According to DFT (r2SCAN), TeO3 in R-3c (-2.4% uniaxial strain along [0001], other dimensions held) has a hole mass (harmonic mean over directions) of 2.589 m_e, an energy relative to the unstrained cell of 6.305 meV/atom and a uniaxial stress, positive in tension of -7.368 GPa.
At the DFT (PBEsol) level, BaCdPCl in R3m shows a hole mass (harmonic mean over directions) of 0.331 m_e, an elastic constant C11 of 72.09 GPa, an elastic constant C12 of 21.07 GPa, an elastic constant C13 of 8.17 GPa and an elastic constant C33 of 15.47 GPa.
According to GLLB-SC, ZrO2 in #137 (+1.5% shear deformation between [001] and [110]) (remark: doubtful) has a hole mass (harmonic mean over directions) of 1.832 m_e.
At the DFT (LDA) level, C12H4Cl4S4 in P21/c (at 2 GPa) shows a hole mass (harmonic mean over directions) of 4.978 m_e.
According to DFT (r2SCAN), LiBGeS4 in C2 (remark: doubtful) has a hole mass (harmonic mean over directions) of 0.835 m_e.
According to DFT (PBEsol), Li3PSe4 in #31 (under biaxial strain of -0.8% in the (010) plane) (remark: doubtful) has a hole mass (harmonic mean over directions) of 1.245 m_e.
At the WC level, CaZrO3 in Amm2 shows a hole mass (harmonic mean over directions) of 1.516 m_e.
According to DFT (PBEsol), ordered Hg0.4Mg0.6Se0.6Te0.4 in #8 (remark: doubtful) has a hole mass (harmonic mean over directions) of 0.224 m_e.
According to DFT (PBEsol), Ga2Li2SiS6 in #9 has a hole mass (harmonic mean over directions) of 1.003 m_e, a shear modulus (Hill average) of 20.31 GPa, a Young's modulus (Hill average) of 50.75 GPa, a Poisson's ratio (Hill average) of 0.249 and a longitudinal speed of sound in a polycrystal of 4.666 km/s.
According to rMGGAC, PdTl2F3Br in #38 has a hole mass (harmonic mean over directions) of 0.702 m_e.
According to r2SCAN+D4, GaBN2 in #187 (at 3 GPa) (remark: doubtful) has a hole mass (harmonic mean over directions) of 0.513 m_e.
According to mTASK, wurtzite BeSe has a hole mass (harmonic mean over directions) of 0.491 m_e.